Computed values

ligand elimination from Ti(CH3CH(CH3)O)4* to Ti(CH3CH(CH3)O)3* + CH3CH(CH3)O* on the Cl-covered (7.7 per nm²) Si-terminated (111) face of C54-TiSi2, 1.82 nm² cell by optB88-vdW//rev-vdW-DF2 (remark: the same calculation in rev-vdW-DF2 missed its lab check on clean surfaces' barriers; the surface itself rearranges; an adsorbed state may be short-lived; the layer rearranges into a higher form than its reference, and a lower one may exist; may include a further rebuilding of the surface) -> activation energy from the adsorbed reactant 0.82 eV
Al(acac)(CH3)2(ads) → Al(CH3)2(ads) + acac(ads) on Mo(321), acac: acetylacetonate by rev-vdW-DF2 (remark: this method missed its lab check) -> activation energy from the adsorbed reactant 0.04 eV, transition-state energy referenced to the vapor-phase reactant -3.54 eV
elementary step SiCl4* → SiCl3* + Cl* on the Si termination of tetragonal WSi2(112) at 7.2 nm⁻² N precoverage, 1.24 nm² cell by optB88-vdW//rev-vdW-DF2 (remark: the same calculation in rev-vdW-DF2 missed its lab check on clean surfaces' barriers; the surface itself rearranges; the barrier may be too high, as the path starts above the reactants' lowest state; the saddle has no imaginary mode on a rigid slab; the layer rearranges into a higher form than its reference, and a lower one may exist) -> activation energy from the adsorbed reactant 1.27 eV, E_a,rev (from separately adsorbed products) 2.54 eV
elementary step Ir(CH2CHCH2)3* + * → Ir(CH2CHCH2)2* + CH2CHCH2* on Ir(100) by optB88-vdW//rev-vdW-DF2 (remark: the same calculation in rev-vdW-DF2 missed its lab check) -> activation energy from the adsorbed reactant 0.53 eV, transition-state energy referenced to the vapor-phase reactant -1.26 eV
surface reaction BH3_ads → BH2_ads + H_ads on single-crystal Rh(100) by RPBE//rev-vdW-DF2 -> activation energy from the adsorbed reactant 0.06 eV, transition-state energy referenced to the vapor-phase reactant -2.16 eV
surface dissociation step HfH(NH)Cl* + * → Hf(NH)Cl* + H* on Hf/N-terminated HfN(100) by rev-vdW-DF2 (remark: this method missed its lab check) -> activation energy from the adsorbed reactant 0.92 eV
the reaction NH2* → NH* + H* on Al/Ru-terminated RuAl(110) by rev-vdW-DF2 (remark: this method missed its lab check) -> activation energy from the adsorbed reactant 0.71 eV
the reaction Co(CH3N(CH3)CH2CHN(CH3)CH3)Cl2* → CoCl2* + CH3N(CH3)CH2CHN(CH3)CH3* on Si-terminated CoSi2(111) by RPBE//rev-vdW-DF2 (remark: a bond is so stretched that an adsorbate may be little more than its pieces; the top lies below the separated reactants or products) -> activation energy from the adsorbed reactant -0.02 eV
the reaction Ru(cymene)(tmm)* → Ru(tmm)* + cymene* on Ru(0001) precovered with 5.0 H per nm², 1.59 nm² cell, cymene: p-cymene, tmm: trimethylenemethane by optB88-vdW//rev-vdW-DF2 (remark: the same calculation in rev-vdW-DF2 missed its lab check on clean surfaces' barriers; the search may have missed a lower arrangement of the layer; the saddle is mainly another motion than the bond's breaking) -> activation energy from the adsorbed reactant 0.91 eV
elementary step Al(C2H5)Cl2* + * → Al(C2H5)Cl* + Cl* on NiAl(100) with Al termination by rev-vdW-DF2 (remark: this method missed its lab check) -> activation energy from the adsorbed reactant 0.23 eV, transition-state energy referenced to the vapor-phase reactant -2.38 eV
H transfer to the surface (Si2H6* → SiH3SiH2* + H*) on the Si-terminated Mo3Si(110) slab with a preadsorbed I layer of 5.9 atoms nm⁻², 1.35 nm² cell by RPBE//rev-vdW-DF2 (remark: it may split as it lands; getting through the layer probably has a higher barrier; the reactant is unbound in this method, so this means little) -> activation energy from the adsorbed reactant 1.19 eV
the reaction SiH4* → SiH3* + H* on Ni/Si-terminated NiSi(111) precovered with 0.6 iPr-dad per nm², 1.54 nm² cell, iPr-dad: 1,4-diisopropyl-1,4-diazabutadiene by optB88-vdW//rev-vdW-DF2 (remark: the same calculation in rev-vdW-DF2 missed its lab check on clean surfaces' barriers) -> activation energy from the adsorbed reactant 0.34 eV, E_a,rev (from separately adsorbed products) 1.56 eV, transition-state energy referenced to the vapor-phase reactant 0.00 eV
MoI2* dissociation to MoI* and I* on Mo/Si-terminated t-MoSi2(110) by r²SCAN+rVV10//rev-vdW-DF2 (remark: the same calculation in rev-vdW-DF2 missed its lab check; the saddle has no imaginary mode on a rigid slab) -> activation energy from the adsorbed reactant 0.94 eV
reaction Cu(P(CH3)3)(Cp)* → Cu(Cp)* + P(CH3)3* on Al-terminated θ-CuAl2(001) precovered with 6.0 C2H5 per nm², 1.83 nm² cell by rev-vdW-DF2 (remark: this method missed its lab check on clean surfaces' barriers; the surface itself rearranges; it may split as it lands; the layer rearranges into a higher form than its reference, and a lower one may exist; the search may have missed a lower arrangement of the layer; getting through the layer probably has a higher barrier) -> activation energy from the adsorbed reactant 1.84 eV
reaction TaCp(CO)4* → Ta(cyclo[CCHCHCHCH])(CO)4* + H* on N-terminated ε-TaN(10-11) by r²SCAN+rVV10//rev-vdW-DF2 (remark: the same calculation in rev-vdW-DF2 missed its lab check; a lower path, on which other bonds change too, may exist) -> activation energy from the adsorbed reactant 0.75 eV, transition-state energy referenced to the vapor-phase reactant -3.64 eV
decomposition of adsorbed Mo(NH2)(PF3)5 to adsorbed Mo(PF3)5 and NH2 over the Mo/N-terminated (001) surface of β-Mo2N by RPBE//rev-vdW-DF2 (remark: further bonds break past the saddle) -> activation energy from the adsorbed reactant 0.77 eV